{"compound": "PrFeSi2", "space_group": "Cmcm", "method": "r2SCAN", "remark": "With all its spins parallel, the crystal lies 9.0 meV per spin above this order in r2SCAN, which is far less than in the model. So its spins don't follow the model, and none of these values can be relied on", "mean combined spin moment of each Fe atom and the polarization it induces [Bohr magnetons]": 2.09}
{"compound": "rhombohedral LaCrF6", "space_group": "No. 166", "method": "r²SCAN+U", "mean combined spin moment of each Cr atom and the polarization it induces [Bohr magnetons]": 3}
{"compound": "monoclinic CrWO4", "space_group": "No. 7", "method": "r²SCAN+U", "mean combined spin moment of each Cr atom and the polarization it induces [Bohr magnetons]": 3, "mean combined spin moment of each W atom and the polarization it induces [Bohr magnetons]": 1}
{"compound": "monoclinic Sr3Co2TaO9", "space_group": "No. 5", "method": "r2SCAN", "mean combined spin moment of each Co atom and the polarization it induces [Bohr magnetons]": 3.31}
{"compound": "CaIrF6", "space_group": "R-3", "method": "r2SCAN", "mean combined spin moment of each Ir atom and the polarization it induces [Bohr magnetons]": 1}
{"compound": "cubic Cu6ZnO8", "space_group": "No. 225", "method": "r2SCAN", "mean combined spin moment of each Cu atom and the polarization it induces [Bohr magnetons]": 0.54}
{"compound": "tetragonal MoCr2Ge", "space_group": "No. 131", "method": "r2SCAN", "remark": "With all its spins parallel, the crystal lies 179 meV per spin above this order in r2SCAN, which is far less than in the model. So its spins don't follow the model, and none of these values can be relied on", "mean combined spin moment of each Cr atom and the polarization it induces [Bohr magnetons]": 2.14}
{"compound": "O3-LiTiS2", "method": "r2SCAN", "mean combined spin moment of each Ti atom and the polarization it induces [Bohr magnetons]": 0.98}
{"compound": "Cs3K(NO3)2", "space_group": "P-3m1", "method": "r2SCAN", "mean combined spin moment of each N atom and the polarization it induces [Bohr magnetons]": 1}
{"compound": "rhombohedral PdF3", "space_group": "No. 167", "method": "r2SCAN", "mean combined spin moment of each Pd atom and the polarization it induces [Bohr magnetons]": 0.99}
{"compound": "tetragonal NiIr2Pt", "space_group": "No. 119", "method": "r2SCAN", "mean combined spin moment of each Ni atom and the polarization it induces [Bohr magnetons]": 1.06}
{"compound": "tetragonal CaMg6NiO8", "space_group": "No. 123", "method": "r2SCAN", "mean combined spin moment of each Ni atom and the polarization it induces [Bohr magnetons]": 1.86}
{"compound": "monoclinic PbGdF5", "space_group": "No. 15", "method": "r2SCAN", "mean combined spin moment of each Gd atom and the polarization it induces [Bohr magnetons]": 7}
{"compound": "tetragonal Fe2WAl", "space_group": "No. 123", "method": "r2SCAN", "mean combined spin moment of each Fe atom and the polarization it induces [Bohr magnetons]": 1.75}
{"compound": "monoclinic K2ReBr4Cl2", "space_group": "No. 12", "method": "r²SCAN+rVV10", "mean combined spin moment of each Re atom and the polarization it induces [Bohr magnetons]": 3}
{"compound": "monoclinic Rh2Pt6Cu", "space_group": "No. 12", "method": "r2SCAN", "mean combined spin moment of each Rh atom and the polarization it induces [Bohr magnetons]": 1.01}
{"compound": "monoclinic MnAl2I8", "space_group": "No. 12", "method": "r²SCAN+U+rVV10", "mean combined spin moment of each Mn atom and the polarization it induces [Bohr magnetons]": 5}
{"compound": "Li3TiV2O6", "space_group": "P-1", "method": "r2SCAN", "mean combined spin moment of each V atom and the polarization it induces [Bohr magnetons]": 2.14}
{"compound": "trigonal MgRhAsO6", "space_group": "No. 163", "method": "r2SCAN", "mean combined spin moment of each Rh atom and the polarization it induces [Bohr magnetons]": 2}
{"compound": "trigonal SrVSeO6", "space_group": "No. 163", "method": "r2SCAN", "mean combined spin moment of each V atom and the polarization it induces [Bohr magnetons]": 1}
{"compound": "monoclinic Tl2IrBr2Cl4", "space_group": "No. 12", "method": "r2SCAN", "mean combined spin moment of each Ir atom and the polarization it induces [Bohr magnetons]": 0.99}
{"compound": "Rb2Mn2C12O12·2H2O", "space_group": "P21/c", "method": "r²SCAN+rVV10", "mean combined spin moment of each Mn atom and the polarization it induces [Bohr magnetons]": 5}
{"compound": "monoclinic Ca2Cu(PO4)2", "space_group": "No. 12", "method": "r²SCAN+U", "mean combined spin moment of each Cu atom and the polarization it induces [Bohr magnetons]": 1}
{"compound": "tetragonal YZrFe4Si4", "space_group": "No. 123", "method": "r2SCAN", "mean combined spin moment of each Fe atom and the polarization it induces [Bohr magnetons]": 2.51}